Simulation summary

Calculations on Sc5PSe4 (I4/m) with r2SCAN yield a lattice constant a of 8.624 Å, a lattice constant c of 5.419 Å, a density of 4.710 g/cm³, a mean distance to the nearest neighbour of 2.617 Å and a shortest distance between two atoms of 2.517 Å.
Calculations on barium on the strontium site (10-fold site) in Sr4OCl6 (P63mc) (sublattice concentration 1/16) with HSE06 yield a lattice constant a of 9.523 Å, a lattice constant c of 7.302 Å, a mean distance from the doped site to its nearest neighbour of 2.470 Å and a change in volume per atom of 0.828 %.
Calculations on GeSi3 (Cmme) with r2SCAN yield a lattice constant a of 3.878 Å, a lattice constant b of 9.452 Å, a lattice constant c of 9.556 Å, a density of 2.975 g/cm³, a mean distance to the nearest neighbour of 2.366 Å and a mean distance from Ge to its 4 nearest neighbours of 2.422 Å.
With r2SCAN, we obtain for InAl7PAs7 (Cm) a lattice constant a of 13.96 Å, a lattice constant b of 8.062 Å and a lattice constant c of 6.990 Å.
With r2SCAN, we obtain for germanium on the arsenic site in BaTaRuAs2 (I-4m2) (sublattice concentration 1/10) a lattice constant a of 3.973 Å, a lattice constant c of 14.20 Å, a mean distance from the doped site to its 4 nearest neighbours of 2.575 Å and a change in volume per atom of 0.079 %.
Calculations on In6AlP2As5 (Cm) with r2SCAN yield a lattice constant a of 7.334 Å, a lattice constant b of 4.234 Å and a lattice constant c of 24.34 Å.
Calculations on La8Ge5As (I-4) with r2SCAN yield a lattice constant a of 9.369 Å and a lattice constant c of 9.358 Å.
With PBEsol, we obtain for a thin film exposing the (101) face of LaSc5Zn4 (thickness t ≈ 10 Å (ordered-cell indices)) a lattice constant a of 3.323 Å, a lattice constant b of 18.51 Å, a mean distance to the nearest neighbour of 2.858 Å and a height between the outermost atoms of 8.835 Å.
With PBEsol, we obtain for palladium on the iridium site in Ir2Co3 (I4/mmm) (sublattice concentration 1/10) a lattice constant a of 2.632 Å, a lattice constant c of 17.34 Å, a mean distance from the doped site to its 12 nearest neighbours of 2.657 Å and a change in volume per atom of 0.041 %.
With PBEsol, we obtain for antimony on the bismuth site in GdBiO4 (C2/c) (sublattice concentration 1/4) a lattice constant a of 7.166 Å, a lattice constant b of 11.10 Å, a lattice constant c of 5.212 Å, a mean distance from the doped site to its 6 nearest neighbours of 2.048 Å and a change in volume per atom of -1.363 %.
Calculations on Co substituting for Ru in Ta2RuPt (I4/mmm) (1 in 8) with r2SCAN yield a lattice constant a of 4.052 Å, a lattice constant c of 7.710 Å, a mean distance from the doped site to its 12 nearest neighbours of 2.794 Å and a change in volume per atom of -0.654 %.
With r2SCAN, we obtain for CrRh (P4/mmm) a lattice constant a of 2.627 Å and a lattice constant c of 3.653 Å.
With r2SCAN, we obtain for Ru substituting for Ir in La5Ir2O12 (C2/m) (1 in 4) a lattice constant a of 12.87 Å, a lattice constant b of 6.198 Å, a lattice constant c of 7.678 Å, a mean distance from the doped site to its 6 nearest neighbours of 2.003 Å and a change in volume per atom of -0.023 %.
With r2SCAN, we obtain for selenium on the tellurium site (next to 4 Y) in SrY2Te4 (Cmcm) (sublattice concentration 1/16) a lattice constant a of 4.400 Å, a lattice constant b of 14.37 Å, a lattice constant c of 15.22 Å, a mean distance from the doped site to its 4 nearest neighbours of 2.989 Å and a change in volume per atom of -1.222 %.
Calculations on barium on the potassium site (9-fold site) in K2HZnSbS4 (P-1) (sublattice concentration 1/8) with r2SCAN yield a lattice constant a of 7.091 Å, a lattice constant b of 7.320 Å, a lattice constant c of 8.704 Å, a mean distance from the doped site to its 9 nearest neighbours of 3.352 Å and a change in volume per atom of -1.064 %.
With r2SCAN, we obtain for YSc2AlN4 (Cmmm) a lattice constant a of 6.334 Å, a lattice constant b of 9.069 Å and a lattice constant c of 3.179 Å.
With PBEsol, we obtain for TlAlPo2 (I4/mcm) a lattice constant a of 8.552 Å, a lattice constant c of 6.905 Å, a density of 8.541 g/cm³, a mean distance to the nearest neighbour of 2.927 Å and a shortest distance between two atoms of 2.752 Å.
Calculations on antimony on the germanium site in Ta6AlGe (Pm-3) (sublattice concentration 1/4) with r2SCAN yield a lattice constant a of 5.181 Å, a mean distance from the doped site to its 12 nearest neighbours of 2.958 Å and a change in volume per atom of 1.071 %.
Calculations on bismuth on the tellurium site in TaWS2Te2 (P-6m2) (sublattice concentration 1/8) with r²SCAN+D3(BJ) yield a lattice constant a of 3.394 Å, a lattice constant c of 13.22 Å, a mean distance from the doped site to its 3 nearest neighbours of 2.912 Å and a change in volume per atom of -0.676 %.
Calculations on silver on the titanium site in Ti2GaN MAX phase (sublattice concentration 1/16) with r2SCAN yield a lattice constant a of 3.010 Å, a lattice constant c of 13.35 Å, a mean distance from the doped site to its 3 nearest neighbours of 2.530 Å and a change in volume per atom of 1.505 %.
With HSE06, we obtain for Sr2Zn3O5 (Immm) a lattice constant a of 3.364 Å, a lattice constant b of 4.213 Å, a lattice constant c of 18.31 Å, a density of 5.776 g/cm³, a mean distance to the nearest neighbour of 2.115 Å and a shortest distance between two atoms of 1.941 Å.
Calculations on manganese on the copper site in Ti3Ru2Cu (P4/mmm) (sublattice concentration 1/4) with r2SCAN yield a lattice constant a of 3.060 Å, a lattice constant c of 9.127 Å, a mean distance from the doped site to its 8 nearest neighbours of 2.611 Å and a change in volume per atom of -0.857 %.
Calculations on arsenic on the tellurium site in K2Pd3Te4 (Fmmm) (sublattice concentration 1/16) with r2SCAN yield a lattice constant a of 6.540 Å, a lattice constant b of 11.76 Å, a lattice constant c of 14.07 Å, a mean distance from the doped site to its 3 nearest neighbours of 2.439 Å and a change in volume per atom of -1.758 %.
With r2SCAN, we obtain for O substituting for N (next to 3 Nb and 3 Ti) in ZrTiNb2N4 (P3m1) (1 in 16) a lattice constant a of 3.009 Å, a lattice constant c of 10.94 Å, a mean distance from the doped site to its 6 nearest neighbours of 2.243 Å and a change in volume per atom of 0.195 %.
Calculations on Mn2FeAl3 (P4/mmm) with PBEsol yield a lattice constant a of 2.834 Å, a lattice constant c of 9.072 Å, a density of 5.623 g/cm³, a mean distance to the nearest neighbour of 2.486 Å and a shortest distance between two atoms of 2.430 Å.
With r2SCAN, we obtain for Mn2Al (Fmmm) a lattice constant a of 3.924 Å, a lattice constant b of 3.925 Å, a lattice constant c of 8.798 Å, a density of 6.709 g/cm³, a mean distance to the nearest neighbour of 2.396 Å and a mean distance from Mn to its 8 nearest neighbours of 2.424 Å.
With PBEsol, we obtain for niobium on the vanadium site in CaVO2 (C2/m) (sublattice concentration 1/8) a lattice constant a of 5.406 Å, a lattice constant b of 3.207 Å, a lattice constant c of 5.435 Å, a mean distance from the doped site to its 6 nearest neighbours of 2.224 Å and a change in volume per atom of 0.510 %.
Calculations on Ag substituting for Al in β1-Cu3Al (Fm-3m) (1 in 8) with r2SCAN yield a lattice constant a of 5.801 Å, a mean distance from the doped site to its 8 nearest neighbours of 2.571 Å and a change in volume per atom of 0.988 %.
Calculations on AlBN2 (P3m1) with r2SCAN yield a lattice constant a of 2.857 Å and a lattice constant c of 4.648 Å.
Calculations on gallium on the aluminum site (next to 2 Co and 6 Fe) in FeCoAl2 (Pmma) (sublattice concentration 1/16) with r2SCAN (remark: doubtful: the cells may be in different spin or electronic states, so their differences needn't come from the stated change) yield a lattice constant a of 4.076 Å, a lattice constant b of 2.817 Å, a lattice constant c of 8.159 Å, a mean distance from the doped site to its 8 nearest neighbours of 2.463 Å and a change in volume per atom of 2.450 %.
Calculations on NbMo3S4Se4 (Pmm2) with r²SCAN+D3(BJ) yield a lattice constant a of 3.278 Å, a lattice constant b of 12.56 Å and a lattice constant c of 5.676 Å.
Calculations on Zr4NiC3 (P63/mmc) with r2SCAN yield a lattice constant a of 3.341 Å and a lattice constant c of 23.50 Å.